Computed values

With r2SCAN, we obtain for Rb<sub>20</sub>Ge<sub>5</sub>O<sub>4</sub> in I222 an energy of formation of -0.58 eV per atom.